rev-vdW-DF2 run on (001) face of silicon (2×1 structure, rest of the surface covered with H), band of the Si-H stretch of SiH2 bonded to two Si (the higher in wavenumber of 2 such; one mode per cell) at the reacting site before the step Cl* + H* → HCl(g) (with one atom from each of two neighbouring top atoms that aren't dimerised (SiH-Cl and SiH-H); each site atom also has an outer H), 2.4 nm² cell finished: mean bond distance of the stretching bonds = 1.494 angstrom
HSE06 on r²SCAN geometries run on a-InGaZnO (In:Ga:Zn = 10:1:1), In atom (bonded to 4 O; 3.11 Å from the defect) at an O vacancy (charge +2; the missing O was bonded to 3 In; nearest metals In at 2.3 Å, In at 2.3 Å, In at 2.5 Å, In at 3.1 Å and In at 3.2 Å) (remark: such values missed their lab check, which had only other elements; a learned potential made the glass) finished: QCC C_Q for In-115 = 181 MHz
HSE06 on r²SCAN geometries run on a-InGaZnO (In:Ga:Zn = 5:1:6), Zn atom (neighbours O at 1.92, 1.98, 1.98 and 2.00 Å; H at 1.70 Å; nearest metal Zn at 2.83 Å; 1.7 Å from the defect) at interstitial H (charge 0; as H on metal; nearest metals Zn at 1.7 Å, In at 2.3 Å, In at 2.5 Å, In at 3.1 Å and Zn at 3.2 Å) (remark: a learned potential made the glass; the structure isn't a minimum in HSE06; the isotropic part lacks core polarization; this form is never the stable one in HSE06) finished: ⁶⁷Zn Fermi contact coupling constant = -61.3 MHz, ⁶⁷Zn HFC tensor principal value of least magnitude = -38.5 MHz, intermediate-magnitude ⁶⁷Zn A-tensor principal component = -66.7 MHz, ⁶⁷Zn hyperfine principal value (largest in magnitude) = -78.5 MHz
r2SCAN run on cubic SZn, vacancy-assisted diffusion of substitutional O on S sites, path: the lowest for long-range travel, charge +2 (remark: not checked against measurements) finished: lowest eigenvalue of the saddle-point elastic dipole tensor relative to the orientation-averaged ground state (positive for lattice expansion) = 4.1 eV, middle eigenvalue of ΔP = P_saddle − ⟨P_ground state⟩, with ⟨ ⟩ the average over orientations (positive for lattice expansion) = 4.6 eV, max. principal value of the migration dipole tensor, transition state minus orientational average of the ground state (> 0 for expansion) = 9.7 eV
PBEsol run on PtAl2 [Fm-3m], Al vacancy (remark: the same calculation in r2SCAN missed its lab check on diffusion in compounds) finished: defect formation energy (effective), E_f^eff, for the on-stoichiometry crystal at 300 °C = 2.18 eV
r2SCAN run on (Na, In)-codoped w-ZnO with Na on 4.17% and In on 4.17% of cation sites, stress-free, one quasi-random Zn44Na2In2O48 cell (remark: not checked against measurements) finished: piezoelectrically stiffened longitudinal sound velocity along the c axis = 6.24 km s⁻¹
r2SCAN run on a-InGaZnO (In:Ga:Zn = 1:4:1), Zn atom (neighbours O at 1.94, 1.95, 2.26 and 2.36 Å; H at 1.58 Å; nearest metal Ga at 2.92 Å; 1.58 Å from the defect) at interstitial H (charge -1; as H on metal; nearest metals Zn at 1.6 Å, Ga at 1.8 Å, Ga at 2.7 Å, Ga at 3.4 Å and Ga at 3.4 Å) (remark: such values missed their lab check; a learned potential made the glass; usually not the lowest form at this charge) finished: zinc-67 quadrupolar coupling C_Q = 28.0 MHz, quadrupolar asymmetry = 0.66
r²SCAN+rVV10 run on tetragonal (P42/nmc) HfO2 with Cd on 3.12% of the cation sites and compensating vacancies on 1.56% of the O sites, stress-free, one quasi-random Hf31CdO63 cell (remark: the cell is held, and may deform if free) finished: effective frequency of the polar lattice vibrations = 79 1/cm
r²SCAN on r²SCAN+rVV10 geometries run on Ir(111), with a quarter layer of O in fcc hollows (2×2), surface Ir atom (bonded to 9 Ir, and to Cl of the adsorbate; 1.2 Å below the adsorbate-free surface's top heavy atom; one of 3 alike) beside reacted Cl2 (split into 2 × Cl (on Ir)), coverage 0.98 per nm² (remark: other products may be lower) finished: Bader effective charge of iridium in the ground state = 0.16 e, q_Bader(Ir) with the core hole (hole charge included) = -0.03 e, spread of initial-state Ir 4f7/2 binding-energy shifts over like sites (maximum minus minimum) = 0.07 eV
rev-vdW-DF2//r²SCAN+rVV10 run on hydroxylated α-cristobalite SiO2(101) with 4.9 single silanols per nm², reaction O-SiH(NMe2)2* + O3 → O-SiH(NMe2)(NMeCH2-OOOH)* (oxidant's insertion; following O-H* + SiH(NMe2)3 → O-SiH(NMe2)2* + HNMe2; the grafted Si is bonded to one O of the surface), 1.63 nm² cell (remark: not checked against measurements; an electron probably moves on adsorption; the surface has already gained unpaired spins) finished: adsorption energy before reaction (negative if bound) = -0.49 eV
LAK on r²SCAN geometries run on In-Zn-O in the amorphous phase (In:Zn at. ratio 1:1), O atom (bonded to 4 In; 2.70 Å from the defect) at interstitial H (charge -1; as a hydroxyl; nearest metals Zn at 2.5 Å, In at 2.6 Å, In at 2.7 Å, Zn at 2.8 Å and In at 2.8 Å) (remark: such values missed their lab check; a learned potential made the glass; it may ionize in a larger cell; metals trap two of the electrons, and in HSE06 such forms are almost never as stable as charge +1; includes a lasting rearrangement of the glass) finished: C_Q (e²qQ/h) of ¹⁷O = -2.84 MHz
r²SCAN-D4//ωB97X-D3(BJ) run on gas-phase electron-impact dissociative ionization CHFBr2 + e⁻ → H⁺ + CFBr2 + 2e⁻ finished: 0 K thermochemical limit for the reaction = 17.46 eV
a collision-limit estimate on r²SCAN-D4//PBE0-D3(BJ) run on gas-phase reaction SeMe2 → SeMe + Me (remark: not checked against measurements) finished: log₁₀ of the upper-bound high-pressure-limit rate coefficient in s⁻¹ at 200 °C = -8.8, log₁₀ of the upper-bound high-pressure-limit rate coefficient in s⁻¹ at 300 °C = -4.2, log₁₀ of the upper-bound high-pressure-limit rate coefficient in s⁻¹ at 400 °C = -0.9
harmonic transition-state theory on optB88-vdW//rev-vdW-DF2 run on reaction Sc(CH3NC(CH3)NCH2)* → Sc* + CH3NC(CH3)NCH2* on Sc/Si-terminated ScSi(010) (axes c < a < b) (remark: the same calculation in rev-vdW-DF2 missed its lab check on barriers; the program warned about an electronic state) finished: log₁₀ of the forward rate constant k_f (s⁻¹) at 200 °C = -4.3, log₁₀ of the forward rate constant k_f (s⁻¹) at 300 °C = -1.4, log₁₀ of the forward rate constant k_f (s⁻¹) at 400 °C = 0.7, lg(k_rev/s⁻¹) at 300 °C, site-normalised, unit coverages = 9.7
B2GP-PLYP-D3(BJ)//ωB97X-D3(BJ) run on dissociative (e,2e) ionization of gas-phase MoCl(CO)5 to CO⁺ and neutral MoCl(CO)4 (remark: not checked against measurements) finished: 0 K thermochemical limit for the reaction = 15.20 eV
r²SCAN+rVV10 run on a 3-layer stack of WSe2 in AbA BcB CaC stacking, sites lettered from the bottom, anions in capitals, doped by two symmetric gates, carriers at 300 K, atoms held fixed (remark: not checked against measurements) finished: p_1/p_tot (layers numbered from the bottom) at hole doping p_tot = 3×10¹³ cm⁻² = 0.21, p_2/p_tot (layers numbered from the bottom) at hole doping p_tot = 3×10¹³ cm⁻² = 0.48, p_3/p_tot (layers numbered from the bottom) at hole doping p_tot = 3×10¹³ cm⁻² = 0.31, p_1/p_tot (layers numbered from the bottom) at hole doping p_tot = 1×10¹³ cm⁻² = 0.17, p_2/p_tot (layers numbered from the bottom) at hole doping p_tot = 1×10¹³ cm⁻² = 0.55, p_3/p_tot (layers numbered from the bottom) at hole doping p_tot = 1×10¹³ cm⁻² = 0.28
r²SCAN on HSE06 geometries run on GaInO4Zn [P2/m, #10], vacancy–Al complex (Vac_Zn–Al_Ga), Ga and Zn ordered in rows, charge -1, spin 1/2, about C1 symmetry, nucleus: O with 3 In at 2.09 to 2.10 Å, 3.07 Å from the atom with the most spin (remark: this charge is never the stable one; in a test radical the isotropic part was over 25% off the all-electron value) finished: isotropic ¹⁷O HFCC = -15.7 MHz, ¹⁷O dipolar hyperfine coupling T (A∥ = a_iso + 2T) = -12.2 MHz
DD-RSH-CAM run on GaP, Sn-on-Ga substitution (Sn_Ga) finished: nearest-neighbor Sn-P distance (charge state +1) = 2.47 angstrom, displacement of Sn from the lattice site in charge state +1 = 0.03 angstrom, nearest-neighbor Sn-P distance (charge state 0) = 2.50 angstrom, displacement of Sn from the lattice site in charge state 0 = 0.21 angstrom, nearest-neighbor Sn-P distance (charge state -1) = 2.53 angstrom, displacement of Sn from the lattice site in charge state -1 = 0.84 angstrom
r2SCAN run on a-InGaZnO (In:Ga:Zn = 2:1:1), O atom (neighbours Zn at 1.97 Å (which has 4 O), In at 2.02 Å (4 O), In at 2.23 Å (6 O), In at 2.48 Å (6 O); 2.42 Å from the defect) at an O vacancy (charge +1; the missing O was bonded to 2 In and 2 Zn; nearest metals Zn at 1.8 Å, Zn at 1.9 Å, In at 2.0 Å, In at 2.4 Å and Ga at 3.7 Å) (remark: a learned potential made the glass; it may ionize in a larger cell; this form is never the stable one in HSE06) finished: s-like net spin within the atom's PAW radius = 0.005 electrons, p spin population ρ_p inside the atom's PAW sphere = 0.042 electrons
HSE06//r²SCAN+rVV10 run on initially bare α-Al2O3(0001), after replacing 2.9 O per nm² by 2 Br each, reaction O(surface) + Br2(g) → 2 Br(surface) + 1/2 O2(g), 1.37 nm² cell (remark: not checked against measurements; a rebuilt layer, which a real surface needn't reach) finished: average reaction energy from zero to this coverage = 0.09 eV
HSE06 run on beta-Ga2O3, N–N complex (N_O–N_O), in its lowest form at each charge (remark: not checked against measurements) finished: Ω_rel for q = +2 with E_F at the valence-band maximum = 6.0 Å^3, ΔV_rel (q = +2, E_F = E_C) = 20.8 Å^3, linear strain dependence of the formation energy under in-plane biaxial tension on (001), defect charge +2, Fermi level pinned at the valence band edge = -48 meV/%, linear coefficient of E_f(ε) for uniaxial stress in the [100] direction, ε > 0 in tension, charge state +2, ε_F at the VBM = 72 meV/%
r²SCAN+rVV10//rev-vdW-DF2 run on dissociation of adsorbed CHCCCH2CHC into adsorbed CHCCCHCHC and H on Rh(211) (remark: not checked against measurements; the slab's lower magnetic state isn't used) finished: ΔE of reaction with adsorbates at infinite separation = -0.18 eV
rev-vdW-DF2 on r²SCAN+rVV10 geometries run on one sodium atom on an unsupported, defect-free monolayer of 1T-SnS2 (remark: the same calculation in r2SCAN+rVV10 missed its lab check) finished: binding energy at the most stable site, relative to the free atom (positive = bound) = 2.29 eV, transition-state energy relative to the isolated atom, for passage through the sheet = 1.26 eV
harmonic transition-state theory on rev-vdW-DF2 run on the reaction CH3CHCH3* → CH3CCH3* + H* on W(110) (remark: this method missed its lab check on barriers) finished: log₁₀ of the forward rate constant k_f (s⁻¹) at 200 °C = 10.0, log₁₀ of the forward rate constant k_f (s⁻¹) at 300 °C = 10.5, log₁₀ of the forward rate constant k_f (s⁻¹) at 400 °C = 10.9, lg(k_rev/s⁻¹) at 300 °C, site-normalised, unit coverages = 5.5